First-principles data

Formula, Symmetry, Method, Remark, Result
ClFK, "I4/mmm, #139", DFT (r2SCAN), -, nearest neighbours (Cl–Cl) 2.08 Å; nearest neighbours (Cl–F) 2.41 Å; nearest neighbours (K–F) 2.61 Å
intermetallic Mn₂CuZn₆, "P6/mmm, #191", DFT (r2SCAN), -, largest spin moment within a sphere 3.80 μB
Br₂IMnTl, "P2₁/m, #11", r2SCAN+U+rVV10, -, formation energy -1.0 eV per atom
CdSn₂Br₆ (cadmium tin bromide), "R3̄m, #166", r2SCAN+rVV10, -, distance to the next valence band 0.00 eV
AsBiORu, "P4/nmm, #129", DFT (r2SCAN), -, states at Fermi level with spin-orbit coupling 0.31 per eV per atom
La4IrAsTe2, P2/m, r2SCAN+rVV10, -, net spin moment (with spin-orbit coupling) 0.25 μB per formula unit
C14H9ClN2, P21, r2SCAN+rVV10, -, elastic constant (C11) 19.6 GPa; elastic constant (C12) 12.4 GPa; elastic constant (C13) 7.5 GPa; elastic constant (C22) 19.9 GPa; elastic constant (C23) 8.8 GPa; elastic constant (C33) 25.4 GPa
Tl₂Ag₂CdF₆ (thallium silver cadmium fluoride), "C2/m, #12", DFT (r2SCAN), -, electron density of states mass 1.7 m_e; effective density of conduction states at 300 K 5.4e+19 per cm³; distance to the next conduction band 0.59 eV; hole mass 2.0 m_e; hole density of states mass 4.5 m_e; effective density of valence states at 300 K 2.4e+20 per cm³
LaAg3Ga2, Cmmm, DFT (r2SCAN), -, quadrupole coupling size (Ga) 14.5 MHz; highest NQR line (Ga) 7.32 MHz
Sr3Te2S, P-3m1, r2SCAN+rVV10, -, electron mass (in the ab plane) 0.38 m_e; electron mass (along c) 0.39 m_e
intermetallic Y₄Ga₁₂Sn, "Im3̄m, #229", DFT (r2SCAN), -, unscreened plasma energy of free electrons 4.61 eV; lowest plasmon 13.98 eV; plasmonic quality −ε1/ε2 at 633 nm 0.53; sunlight absorbed by an opaque piece 28 %; daylight through a 10 nm film 14 %; mean interband ε2 from 800 to 2500 nm 62
antifluorite Ca₂Sn, -, DFT (r2SCAN), -, "electrons per atom (filled shells, Sn 5s) 1.7; band centre from the valence band top (filled shells, Sn 5s) -6.10 eV; electrons per atom (filled shells, Sn 5p) 4.6; band centre from the valence band top (filled shells, Sn 5p) -0.56 eV"
CeFeSi-type GdGeTi, -, DFT (r2SCAN), "metallic, and in good metals electrons carry most of the heat", bulk over shear modulus 1.49; longitudinal sound speed 4.79 km/s; transverse sound speed 2.85 km/s; mean sound speed 3.15 km/s; Debye temperature 338 K; minimum lattice thermal conductivity 0.76 W/(m K)
TmAgHfS₄ (thulium silver hafnium sulfide), "Imma, #74", DFT (r2SCAN), -, "electrons per atom (filled shells, Ag 4d) 9.8; band centre from the valence band top (filled shells, Ag 4d) -2.98 eV; electrons per atom (filled shells, Tm 5d) 1.8; electrons per atom (filled shells, Hf 5d) 2.5; electrons per atom (filled shells, S 3p) 4.7; band centre from the valence band top (filled shells, S 3p) -2.78 eV"
BaBiSe₃ (barium bismuth selenide), "P2₁2₁2₁, #19", r2SCAN+rVV10, -, electron density of states mass 1.2 m_e; effective density of conduction states at 300 K 3.5e+19 per cm³; distance to the next conduction band 0.00 eV; hole mass 0.96 m_e; hole density of states mass 1.9 m_e; effective density of valence states at 300 K 6.6e+19 per cm³
CLiN, "Pnma, #62", DFT (r2SCAN), -, field gradient Vzz (Li) -0.157 ×10²¹ V/m²; field gradient's asymmetry (Li) 0.08; quadrupole coupling size (Li) 0.152 MHz; highest NQR line (Li) 0.076 MHz; field gradient Vzz (C) -8.54 ×10²¹ V/m²; field gradient's asymmetry (C) 0.07